DFT results

SrPdPt [Imma, #74], (001) facet, terminated by 2 Pd, with Sr beneath and, on the other side, Sr-terminated, with 2 Pt beneath
functional: r2SCAN
mean surface energy: 1.22 J/m²
mean tensile surface stress averaged over directions: 1.8 N/m